First-principles data

Q: What does r²SCAN give for Ti2NiGe2 [P-4m2]?
A: The net spin moment is 0.00 μB per atom.

Q: What does r2SCAN+U give for BaNi2HfO6 [Pmm2]?
A: The calculated band gap is 0.45 eV.

Task: estimate the r²SCAN result for Zr2Ir2SbAs [P-4m2].
Answer: calculated Eg (direct) 1.11 eV

Q: What does r²SCAN give for Nb3Mn3ZnGeSi [P-6]?
A: The highest magnetic moment on any atom is 3.36 μB, the μ0M is 0.71 T, the abs(P(EF)) is 18 % and the min(E_non-FM) − EFM is 39 meV per magnetic atom.

Q: What does r²SCAN give for LaTa2NbN6 [P2_1/c]?
A: The ΔHf is -1.35 eV per atom.

Task: estimate the r2SCAN+rVV10 result for hexagonal Cu3P (spin-restricted).
Answer: theoretical density 7.58 g/cm³, atomisation energy per atom 4.03 eV per atom and DOS(EF) 0.077 per eV per atom
Experimentally, Cu3P (P63cm) has a density of 7.15 g/cm³.

Task: estimate the r²SCAN result for Ta4MoC4 [P4/nmm].
Answer: V/N 11.7 A^3/atom

Q: What does r²SCAN give for Si6B7P7H36 [P2]?
A: The theoretical density is 0.61 g/cm³, the signed distance to the hull of all other phases (positive above) is 35 meV atom⁻¹ and the atomisation energy per atom is 3.30 eV per atom.

Q: What does r2SCAN+DMFT at 600 K with a fixed double counting give for K2Ti5Te8 [Pm] (double counting: fixed, bands: r2scan, kelvin: 600)?
A: The share of the density of states projected onto magnetic ions at the poorer gap edge in dynamical mean-field theory (0 if there is no gap or a wide band sets it) is 0.00 %.

Q: What does r2SCAN+rVV10 give for LaMg2AsS5 [P-1]?
A: The calculated Eg (direct) is 1.44 eV.

Task: estimate the PBEsol+DMFT at 600 K with U = 7.5 eV, paramagnetic result for ZnCrO3 [P-1] (u: 7.5, double counting: following, kelvin: 600).
Answer: DMFT bandgap Eg in the PM phase 0.0 eV, DMFT quasiparticle mass enhancement m*/mb 4.30, Sommerfeld parameter γ per f.u. in dynamical mean-field theory (DMFT) 44.6 mJ/(mol K²), maximum single-axis long-lived local moment of the paramagnetic phase from DMFT 2.00 μB and maximum instantaneous local moment along a single axis (DMFT) 2.34 μB

Task: estimate the r²SCAN result for SrLa3Mn3AlSi4B12 [P1].
Answer: elastic shear modulus 94 GPa and elastic modulus (E) 224 GPa

Q: What does r²SCAN give for Li2Mn2GeO5 [Pnma]?
A: The V/N is 11.2 A^3/atom.

Q: What does r²SCAN give for a (10-3)-oriented surface of ordered In0.2Al0.8N [P2_1]?
A: The specific surface energy is 2.15 J/m2.

Q: What does r2SCAN+rVV10 give for Mg3AgSb3 [P4/nmm]?
A: The V/N is 25.1 A^3/atom.

Q: What does r²SCAN give for ZrSnS3 [Pnma]?
A: The r2SCAN electronic dielectric constant is 7.83.

Q: What does r²SCAN give for FeNi2Au [Pmc2_1] (remark: the magnetic order is undecided)?
A: The net spin moment is 1.10 μB per atom.

Q: What does r2SCAN+rVV10 give for MoMn2As2 [C2/m] (remark: the magnetic order is undecided)?
A: The highest magnetic moment on any atom is 3.66 μB, the μ0M is 0.00 T, the abs(P(EF)) is 0.00 % and the min(E_non-FM) − EFM is -63.4 meV per magnetic atom.

Task: estimate the r²SCAN result for Al3BO6 [P-1].
Answer: V/N 8.2 A^3/atom

Task: estimate the HSE result for GdO2 [C2/m].
Answer: ΔHf -2.96 eV per atom

Q: What does r²SCAN give for Zr3Nb2Ge3 [C2/m]?
A: The ΔHf is -0.73 eV per atom.

Q: What does r²SCAN give for ScIn4N5 [F-43m]?
A: The ΔHf is -0.21 eV per atom.

Task: estimate the r²SCAN result for Sc2InGa [Fm-3m].
Answer: theoretical density 5.54 g/cm³, signed distance to the hull of all other phases (positive above) 86 meV atom⁻¹, atomisation energy per atom 3.86 eV per atom and DOS(EF) 0.49 per eV per atom

Q: What does r²SCAN give for CaBi2TeSe3 [Pm]?
A: The V/N is 30.5 A^3/atom.

Task: estimate the the RPA on formation and cohesion (on r2SCAN's orbitals) result for InBi [F-43m].
Answer: RPA energy of formation ΔEf 0.01 eV per atom and RPA cohesive energy 2.49 eV per atom

Task: estimate the r²SCAN result for CsMnTe2 [I-4m2].
Answer: theoretical density 4.84 g/cm³, signed distance to the hull of all other phases (positive above) 155 meV atom⁻¹, atomisation energy per atom 2.88 eV per atom and DOS(EF) 0.40 per eV per atom

Task: estimate the r2SCAN+rVV10 result for AgAuCF6 [P63mc].
Answer: V/N 15.6 A^3/atom

Task: estimate the r²SCAN result for Sn5Ge4 [R-3m].
Answer: V/N 29.5 A^3/atom

Q: What does r2SCAN+rVV10 give for Cu4CrSe5 [R-3m] (remark: the magnetic order is undecided)?
A: The net spin moment is 0.29 μB per atom.

Task: estimate the r2SCAN+rVV10 result for Ag2TiNbS4 [P6_3/mmc].
Answer: theoretical density 5.32 g/cm³, signed distance to the hull of all other phases (positive above) 40 meV atom⁻¹, atomisation energy per atom 4.79 eV per atom and DOS(EF) 0.37 per eV per atom

Q: What does r2SCAN+rVV10 give for Rh3V2O10 [P-42_1m] (remark: the magnetic order is undecided)?
A: The net spin moment is 0.06 μB per atom.

Task: estimate the r²SCAN result for Ba2HF3 [Pn-3m].
Answer: theoretical density 4.61 g/cm³, signed distance to the hull of all other phases (positive above) 10 meV atom⁻¹ and atomisation energy per atom 4.80 eV per atom